Calculated properties

Calculations on a slab model of the (10-10) surface of Nb2C (roughly 8 angstroms thick) with WC yield a mean density of states in a window of roughly ±0.2 eV centred on EF of 0.864 states/eV per atom.

With PET-MAD-S 1.6 (machine-learned potential), we obtain for B(C) (site 4 of 6) in MoSiC2 (No. 156) (on 1 of 24 sublattice sites) a substitution energy E_sub of 0.66 eV.

With PBE0@PBE, we obtain for the Li3PS4 (100) surface (No. 121) (film thickness 5.5 Å) an E_vac − E_CBM of 2.20 eV.

With PBEsol, we obtain for Ga3Al3PN5 (No. 1) an E_mix (ref. Ga6PN5 and Al6PN5, both Cm) of 4.060 meV atom⁻¹.

Calculations on neutral Li(i) in ZnO (No. 160) (+1% biaxial strain in the (111) plane, 32-atom supercell) with PBE yield a maximum host-atom displacement Δr_max of 0.150 Å.

Calculations on ordered HgS0.6Te0.4 (No. 8) with r2SCAN yield an a-axis length of 7.570 Å, a lattice parameter b of 4.370 Å and a cell length c of 18.12 Å.

Experimentally, AlN (P63mc) has an electron affinity of 1.9 eV. Calculations on the (10-10) surface of layered hexagonal AlN (P63/mmc) (14.3 Å film) with HSE06@PBE yield an E_vac − E_CBM of 2.55 eV.

With HSE06@PBE, we obtain for a 2D form of WSSe (biaxial strain ε∥ = -1%) (remark: doubtful) an E_vac − E_VBM of 5.26 eV.

Calculations on Ti3SrBa2O9 (No. 164) with SevenNet-0 (machine-learned potential) yield a bulk modulus B0 of 162 GPa.

With PBEsol, we obtain for Cu2AuAsS4 (No. 111) an a-axis length of 5.396 Å and a cell length c of 5.262 Å.

Calculations on Sn(Al) (4-fold site) in Al2CS (No. 156) (on 1 of 18 sublattice sites) with PET-OMat-S+D3(BJ) (machine-learned potential) yield a substitution energy E_sub of 2.75 eV.

Calculations on a slab model of the (10-10) surface of Sn2CuPt (≈11 Å thick, Sn → Ge substitution at the outermost Sn sites) with LDA yield a workfunction of 4.82 eV.

Calculations on Ge(Si) in ε-CoSi (on 1 of 16 sublattice sites) with PBE yield an a-axis length of 4.443 Å, an avg. dopant–NN distance (13 neighbors) of 2.578 Å and a ΔV_atom/V_atom of 0.885 %.

With RPBE, we obtain for the Fe3Mn2 (001) surface (No. 69) (film thickness 9.9 Å) a magnetization M of 1.75 μB/atom.

With AM05, we obtain for VSn3O8 (Immm) a maximum site-projected spin moment of 0.925 Bohr magnetons and an E_mix (ref. VO2 and SnO2, both P42/mnm) of 48.09 meV atom⁻¹.

Calculations on IrPd (P4/mmm) with r2SCAN yield a cell volume per atom of 14.5 Å^3/atom.

Calculations on Pb5S3Se2 (R-3m) with r2SCAN yield an E_f of -0.68 eV/atom.

With PET-MAD-S 1.6 (machine-learned potential), we obtain for the (11-20) surface of Lu (P63/mmc) (5.2 Å film) a surface energy γ of 1.22 J/m².

Calculations on In(Si) in ordered TiSi0.5Ge0.5 (No. 12) (In doping level: 14.3%) with LDA yield a mean density of states in a window of roughly ±0.4 eV centred on EF of 0.686 states/eV per atom.

With PBEsol, we obtain for the PtCoW2P2 (100) surface (No. 31) (film thickness 4.0 Å) a mean density of states in a window of roughly ±0.2 eV centred on EF of 1.019 states/eV per atom.

Calculations on the TaSi2 (001) surface (No. 139) (film thickness 12.2 Å) with PBEsol yield a mean density of states in a window of roughly ±0.2 eV centred on EF of 0.328 states/eV per atom.

Calculations on NbTaN (No. 157) with PBE yield a mean density of states in a window of roughly ±0.4 eV centred on EF of 0.395 states/eV per atom.

Calculations on Fe(Zn) (site 1 of 2) in ordered Mg0.5Zn0.5O (No. 156) (on 1 of 8 sublattice sites) with PBEsol (remark: doubtful: the moment doesn't fit the electron count, so bands are partly filled on this k-mesh) yield a total spin magnetic moment of the cell of 4.17 Bohr magnetons and a maximum site-projected spin moment of 3.561 Bohr magnetons.

Calculations on the B20 NiSi (001) surface (film thickness 9.0 Å) with LDA yield a surface energy γ of 1.31 J/m².